At the r2SCAN level, a periodically ordered alloy containing 1 B_Si per 32 Si lattice sites in Si (Fd-3m, no. 227) (Si31B (I-43m), uncharged cell, stretched in the [111] direction with all other strains free to relax) (remark: past the peak, where the crystal may have given way) shows a strain energy (at 17.2% tensile strain) of 266.4 meV/atom.
At the r2SCAN level, Ru (P6_3/mmc, no. 194) (under equibiaxial tensile strain in the (0001) plane, relaxed along the normal) shows a strain energy (at 12% biaxial strain) of 521.5 meV/atom, a strain energy (at 14% biaxial strain) of 647.3 meV/atom and a strain energy (at 16% biaxial strain) of 768.8 meV/atom.
At the r2SCAN level, MoSi2 (I4/mmm) (C11b structure, in shear on (110) along [1-11], other stresses relaxed) shows a strain energy (at 21% shear strain) of 309.6 meV/atom, a strain energy (at 24.5% shear strain) of 398.9 meV/atom, a strain energy (at 28% shear strain) of 488.9 meV/atom and a strain energy (at 31.5% shear strain) of 574.3 meV/atom.
At the r2SCAN level, CeO2 (cerium oxide) (Fm-3m, no. 225) (fluorite structure, uniaxial tension along [111], all other stress components relaxed) shows a strain energy (at 1% tensile strain) of 0.6 meV/atom, a strain energy (at 2.5% tensile strain) of 3.7 meV/atom, a strain energy (at 5% tensile strain) of 13.9 meV/atom, a strain energy (at 7.5% tensile strain) of 29.1 meV/atom, a strain energy (at 10% tensile strain) of 48.0 meV/atom and a strain energy (at 12.5% tensile strain) of 69.1 meV/atom.
At the r2SCAN level, SiO2 (P3_121, no. 152) (α-quartz polymorph, unconfined uniaxial compression parallel to [2-1-10]) shows a strain energy (at 12% compressive strain) of 50.0 meV/atom, a strain energy (at 14% compressive strain) of 69.0 meV/atom, a strain energy (at 16% compressive strain) of 90.6 meV/atom, a strain energy (at 18% compressive strain) of 113.9 meV/atom, a strain energy (at 19% compressive strain) of 125.7 meV/atom and a strain energy (at 20% compressive strain) of 137.1 meV/atom.
According to r2SCAN, TaN (tantalum nitride) (P-6m2, no. 187) (structure type WC, shear plane (0001), shear direction [1-100], other σ_ij = 0) has a strain energy (at 17.5% shear strain) of 215.4 meV/atom, a strain energy (at 19.2% shear strain) of 246.7 meV/atom and a strain energy (at 21% shear strain) of 276.6 meV/atom.
At the r2SCAN level, LiNbO3 (lithium niobium oxide) (R3c, no. 161) (LiNbO3-type, uniaxial compression along [0001], other stress components relaxed) shows a strain energy (at 0.8% compressive strain) of 0.5 meV/atom, a strain energy (at 2% compressive strain) of 2.8 meV/atom, a strain energy (at 4% compressive strain) of 11.3 meV/atom, a strain energy (at 6% compressive strain) of 25.7 meV/atom, a strain energy (at 8% compressive strain) of 46.0 meV/atom and a strain energy (at 10% compressive strain) of 72.5 meV/atom.
At the r2SCAN level, SiC (P63mc) (4H polytype, in shear on (11-20) along [0001], other stresses relaxed) shows a strain energy (at 1.4% shear strain) of 1.1 meV/atom, a strain energy (at 3.5% shear strain) of 6.8 meV/atom, a strain energy (at 7% shear strain) of 27.2 meV/atom, a strain energy (at 10.5% shear strain) of 60.8 meV/atom, a strain energy (at 14% shear strain) of 107.2 meV/atom and a strain energy (at 17.5% shear strain) of 165.7 meV/atom.
At the r2SCAN level, W (Im-3m, no. 229) (pure shear stress on the (110) plane in the [1-11] direction) shows a strain energy (at 1.4% shear strain) of 1.7 meV/atom, a strain energy (at 3.5% shear strain) of 10.4 meV/atom, a strain energy (at 7% shear strain) of 40.1 meV/atom, a strain energy (at 10.5% shear strain) of 86.7 meV/atom, a strain energy (at 14% shear strain) of 145.7 meV/atom and a strain energy (at 17.5% shear strain) of 210.9 meV/atom.
According to r2SCAN, Al (Fm-3m, no. 225) (uniaxial strain ε_zz, z ⊥ (110), ε_xx = ε_yy = ε_xy = 0) (remark: past the first instability in r2SCAN) has a strain energy (at 18% tensile strain) of 137.4 meV/atom, a strain energy (at 21% tensile strain) of 171.7 meV/atom, a strain energy (at 24% tensile strain) of 206.9 meV/atom, a strain energy (at 27% tensile strain) of 242.4 meV/atom, a strain energy (at 30% tensile strain) of 278.1 meV/atom and a strain energy (at 33% tensile strain) of 313.6 meV/atom.
At the r2SCAN level, a periodically ordered alloy containing 1 Cd_Al per 8 Al lattice sites in AlN (aluminum nitride) (P6_3mc, no. 186) (hexagonal wurtzite, P3m1-symmetric Al7CdN8 cell with no net charge, shear deformation in the (10-10)[-12-10] system, otherwise stress-free) shows a strain energy (at 1.4% shear strain) of 0.5 meV/atom, a strain energy (at 3.5% shear strain) of 3.4 meV/atom, a strain energy (at 7% shear strain) of 14.2 meV/atom, a strain energy (at 10.5% shear strain) of 32.7 meV/atom, a strain energy (at 14% shear strain) of 58.4 meV/atom and a strain energy (at 17.5% shear strain) of 90.3 meV/atom.
According to r2SCAN, BN (F-43m, no. 216) (under uniaxial tension along [111], all other stress components relaxed) has a strain energy (at 10% tensile strain) of 132.4 meV/atom, a strain energy (at 10.6% tensile strain) of 144.8 meV/atom, a strain energy (at 11.2% tensile strain) of 156.6 meV/atom and a strain energy (at 12.5% tensile strain) of 176.3 meV/atom.
At the r2SCAN level, TiN (titanium nitride) (Fm-3m, no. 225) (under equibiaxial tensile strain in the (100) plane, relaxed along the normal) (remark: past the first instability in r2SCAN) shows a strain energy (at 6% biaxial strain) of 117.8 meV/atom, a strain energy (at 8% biaxial strain) of 194.0 meV/atom, a strain energy (at 10% biaxial strain) of 281.4 meV/atom, a strain energy (at 12% biaxial strain) of 377.4 meV/atom, a strain energy (at 14% biaxial strain) of 478.8 meV/atom and a strain energy (at 16% biaxial strain) of 582.9 meV/atom.
At the r2SCAN level, Ga2O3 (C2/m) (β-gallia-type structure, axes b < c < a, β = 104°, in compression along [010], other stresses relaxed) (remark: past the first instability in r2SCAN) shows a strain energy (at 12% compressive strain) of 175.2 meV/atom, a strain energy (at 14% compressive strain) of 249.5 meV/atom, a strain energy (at 16% compressive strain) of 341.4 meV/atom, a strain energy (at 18% compressive strain) of 453.1 meV/atom, a strain energy (at 20% compressive strain) of 587.9 meV/atom and a strain energy (at 22% compressive strain) of 749.3 meV/atom.
At the r2SCAN level, CoSi2 (Fm-3m) (fluorite-type structure, in hydrostatic tension) shows a strain energy (at 12% mean linear strain) of 642.9 meV/atom, a strain energy (at 14% mean linear strain) of 815.1 meV/atom, a strain energy (at 16% mean linear strain) of 994.3 meV/atom and a strain energy (at 18% mean linear strain) of 1177.6 meV/atom.
At the r2SCAN level, Ta (Im-3m, no. 229) (under uniaxial tension along [110], all other stress components relaxed) shows a strain energy (at 1% tensile strain) of 1.0 meV/atom, a strain energy (at 2.5% tensile strain) of 6.4 meV/atom, a strain energy (at 5% tensile strain) of 24.7 meV/atom and a strain energy (at 7.5% tensile strain) of 52.2 meV/atom.
At the r2SCAN+rVV10 level, C (P6_3/mmc, no. 194) (graphite-type, tensile axis ∥ [2-1-10], all other σ_ij = 0) shows a strain energy (at 25% tensile strain) of 1097.6 meV/atom, a strain energy (at 27.5% tensile strain) of 1254.5 meV/atom, a strain energy (at 30% tensile strain) of 1410.5 meV/atom, a strain energy (at 32.5% tensile strain) of 1564.9 meV/atom, a strain energy (at 35% tensile strain) of 1717.3 meV/atom and a strain energy (at 37.5% tensile strain) of 1867.1 meV/atom.
According to r2SCAN, WSi2 (tungsten silicide) (I4/mmm, no. 139) (C11b phase, pure shear stress on the (001) plane in the [100] direction) has a strain energy (at 21% shear strain) of 374.6 meV/atom.
According to r2SCAN, NbN (Fm-3m) (in tension along [111], other stresses relaxed) (remark: in r2SCAN the structure is unstable, or nearly so, even before it's strained) has a strain energy (at 15% tensile strain) of 124.9 meV/atom, a strain energy (at 17.5% tensile strain) of 167.9 meV/atom, a strain energy (at 20% tensile strain) of 221.6 meV/atom, a strain energy (at 22.5% tensile strain) of 286.5 meV/atom, a strain energy (at 25% tensile strain) of 363.0 meV/atom and a strain energy (at 27.5% tensile strain) of 450.6 meV/atom.
At the r2SCAN level, GaN (gallium nitride) (P6_3mc, no. 186) (B4 structure, equitriaxial tension) shows a strain energy (at 0.8% mean linear strain) of 3.7 meV/atom, a strain energy (at 2% mean linear strain) of 22.9 meV/atom, a strain energy (at 4% mean linear strain) of 87.3 meV/atom, a strain energy (at 6% mean linear strain) of 184.5 meV/atom, a strain energy (at 8% mean linear strain) of 308.3 meV/atom and a strain energy (at 10% mean linear strain) of 452.7 meV/atom.